DFT-PBEsol run on tetragonal Zn8SeTe7 (P-4m2, No. 115) finished: ΔEf = -0.43 eV atom⁻¹
OFR2 run on cubic SbRh3 (Pm-3m, No. 221), (001) biaxial strain, ε = +2.4% finished: DOS within ~0.2 eV of EF = 0.591 states/eV per atom, mean Fermi speed = 3.207 10⁵ m/s, energy difference ΔE with respect to the unstrained lattice = 16.81 meV atom⁻¹, half-trace of the in-plane stress tensor (compression negative) = 7.508 GPa
Stillinger-Weber (force field) run on Hg4Te3S (P-43m) finished: transverse sound velocity vt of the polycrystalline aggregate = 1.405 km/s, Debye temperature from elastic constants = 149.1 K
r2SCAN+D3(BJ) run on Ga4NAs3 (Amm2), on the lattice of Al4NAs3 finished: computed energy band gap = 0.00 eV